Computed values

rev-vdW-DF2 predicts that O at a subsurface interstitial site of Cu(100) (the most weakly bound atom of an adsorbed layer of 5.1 O atoms/nm² (3 per cell), with the others left on the surface, most stable site up to 2.15 Å deep) has an O height above the topmost atoms of the clean surface of -1.15 Å, a minimum O–Cu interatomic distance of 1.98 Å, a r(O···O) to the closest other O in the layer of 2.90 Å and a QTAIM charge of O of -1.03 e.